[r²SCAN+rVV10] BaSrAs2 (Cm): magnitude of e²qQ/h at the Sr site = 20.5 MHz, highest ν_NQR(Sr) = 3.23 MHz
[r2SCAN meta-GGA] B6C (R-3m, #166): number of 2p electrons per boron atom in filled states = 2.3, number of 2p electrons per carbon atom in filled states = 2.9, C 2p-band center vs. E_F (occupied states) = -3.91 eV
[r2SCAN meta-GGA] Cd2ScTaO6 (P21/c, #14): energy separation ΔE to the next valence band = 0.00 eV
[r²SCAN+rVV10 shifted to the HSE06 gap] ThP2O6F2 (P-3m1): ordinary refractive index at 589 nm = 1.66, refractive index n_c at 589 nm = 1.59
[r2SCAN meta-GGA] Ni9ZnSi2 (P4/mmm, #123): magnetic polarization J = 0.21 T, spin polarization at E_F = -67 %
[r2SCAN meta-GGA] Fe6RhIr (P4/mmm, #123): lightness in the CIE L*a*b* color space = 80, colour parameter a* = 0.00, CIELAB b* = 4, CIE 1976 a,b chroma = 4
[r2SCAN meta-GGA] Ca3GeN3 (R-3): average Bader volume of Ca = 13.6 Å^3, average Bader volume of Ge = 12.7 Å^3, average Bader volume of N = 19.8 Å^3
[r2SCAN meta-GGA] Sc5Rh2Ga5 (Immm, #71): volume-specific absorption cross-section σ_abs/V of a small sphere in H₂O (400–700 nm) = 14 μm²/μm³, volume-specific absorption cross-section σ_abs/V of a small sphere in H₂O (700–1350 nm) = 5.2 μm²/μm³